Calculated properties

When Nb2GaC MAX phase [P63/mmc] is calculated with r2SCAN+SOC, the density of states N(E) averaged over approximately E_F ± 0.4 eV is 0.388 states/eV per atom.
When Mg substituting for Sc (12-fold site) in Sc5Pd4Si6 [C2/m] (1 in 10) is calculated with DFT-PBEsol, the density of states N(E) averaged over approximately E_F ± 0.4 eV is 0.369 states/eV per atom.
When an aluminum dopant on a nickel site (Al_Ni) (site 1 of 2) in Zr2Ni2P3 [P-1, No. 2] (sublattice concentration 1/8) is calculated with hybrid DFT (HSE06), the density of states N(E) averaged over approximately E_F ± 0.4 eV is 0.267 states/eV per atom.
When a lead dopant on a germanium site (Pb_Ge) in Fe6GaGe [P4/mmm, No. 123] (sublattice concentration 1/4) is calculated with optB88-vdW, the density of states N(E) averaged over approximately E_F ± 0.4 eV is 0.702 states/eV per atom, the spin polarisation near the Fermi level is -50.71 %, the total magnetic moment per cell is 53.52 μ_B and the maximum spin magnetic moment on a single atom is 2.304 μ_B.
We ran DFT-PBEsol on a neutral titanium interstitial (Ti_i) in Ti4ZnInN2 [P-6m2, No. 187] (cell size N_atoms = 32) and found that its density of states N(E) averaged over approximately E_F ± 0.4 eV is 0.534 states/eV per atom.
We ran DFT-PBEsol on an antimony dopant on a silicon site (Sb_Si) in Sc3MnAl3Si2 [P31m, No. 157] (sublattice concentration 1/6) (remark: not the ground state) and found that its density of states N(E) averaged over approximately E_F ± 0.4 eV is 0.539 states/eV per atom, its spin polarisation near the Fermi level is -43.41 % and its maximum spin magnetic moment on a single atom is 1.444 μ_B.
When a neutral sulfur-site vacancy (V_S) (site 2 of 8) in WMo2SnS8 [P3m1, No. 156] (cell size N_atoms = 36) is calculated with rVV10, the density of states N(E) averaged over approximately E_F ± 0.4 eV is 0.199 states/eV per atom.
When Fe5Pt4Pd [P2/m, No. 10] is calculated with HISS, the density of states N(E) averaged over approximately E_F ± 0.4 eV is 0.247 states/eV per atom, the spin polarisation near the Fermi level is -37.36 % and the maximum spin magnetic moment on a single atom is 3.562 μ_B.
We ran DFT (r2SCAN) on a neutral palladium-site vacancy (V_Pd) in Ti2MoPd [Fm-3m, No. 225] (cell size N_atoms = 32) and found that its density of states N(E) averaged over approximately E_F ± 0.4 eV is 0.590 states/eV per atom.
We ran DFT-PBEsol on Au2In3 [P-3m1, No. 164] and found that its density of states N(E) averaged over approximately E_F ± 0.4 eV is 0.358 states/eV per atom.
We ran hybrid DFT (HSE06) on a zinc dopant on a tin site (Zn_Sn) (site 2 of 3) in La4GaSn3 [Pmm2, No. 25] (sublattice concentration 1/12) and found that its density of states N(E) averaged over approximately E_F ± 0.4 eV is 0.705 states/eV per atom.
We ran DFT-PBEsol on Ni substituting for Si (next to 6 Hf and 2 Si) in HfSi2 [C2/c] (1 in 20) and found that its density of states N(E) averaged over approximately E_F ± 0.4 eV is 0.258 states/eV per atom.